the polar Pca2₁ phase of HfO2 with 3.12 cat.% Mg and compensating vacancies on 1.56% of O sites ((001) film at +1% biaxial strain, one quasi-random Hf31MgO63 cell) was studied in r2SCAN+rVV10, where its mean Born effective charge of Mg equals 2.26 e, its mean Born effective charge of Hf equals 5.16 e and its mean Born effective charge of O equals -2.58 e.
Within r2SCAN+rVV10, the polar Pca2₁ phase of Hf0.5Zr0.5O2 with 6.25 cat.% Mg and compensating vacancies on 3.12% of O sites ((111) film at 0% biaxial strain, one quasi-random Hf15Zr15Mg2O62 cell) is found to have a mean Born effective charge of Mg of 2.28 e, a mean Born effective charge of Hf of 5.17 e, a mean Born effective charge of Zr of 5.28 e and a mean Born effective charge of O of -2.60 e.
Within r2SCAN+rVV10, tetragonal (P42/nmc) ZrO2 with Mg on 6.25% of the cation sites and compensating vacancies on 3.12% of the O sites (clamped to the polar phase's (001) plane at +2% biaxial strain, in its own lowest orientation, one quasi-random Zr30Mg2O62 cell) (remark: the tetragonal cell is distorted, and is tetragonal only on average; the cell is held, and may deform if free) is found to have a mean Born effective charge of Mg of 2.25 e, a mean Born effective charge of Zr of 5.30 e and a mean Born effective charge of O of -2.64 e.
the polar Pca2₁ phase of Hf0.5Zr0.5O2 with 3.12 cat.% Mg and compensating vacancies on 1.56% of O sites ((111) film at +2% biaxial strain, one quasi-random Zr16Hf15MgO63 cell) was studied in r2SCAN+rVV10, where its mean Born effective charge of Mg equals 2.26 e, its mean Born effective charge of Hf equals 5.21 e, its mean Born effective charge of Zr equals 5.29 e and its mean Born effective charge of O equals -2.62 e.
the tetragonal P42/nmc phase of Hf0.5Zr0.5O2 with Mg on 3.12% of the cation sublattice, 1.56% of O sites vacant for charge compensation and a further 3.12% vacant without compensation (stress-free, one quasi-random Zr16Hf15MgO61 cell) was studied in r2SCAN+rVV10 (remark: the tetragonal cell is distorted, and is tetragonal only on average; the cell is held, and may deform if free), where its mean Born effective charge of Mg equals 2.32 e, its mean Born effective charge of Hf equals 5.25 e, its mean Born effective charge of Zr equals 5.11 e and its mean Born effective charge of O equals -2.67 e.
P42/nmc-phase ZrO2 whose cation sites are 3.12% Mg and whose O sites are 1.56% vacant, the vacancies compensating the dopant (stress-free, one quasi-random Zr31MgO63 cell) was studied in r2SCAN+rVV10, where its mean Born effective charge of Mg equals 2.32 e, its mean Born effective charge of Zr equals 5.41 e and its mean Born effective charge of O equals -2.70 e.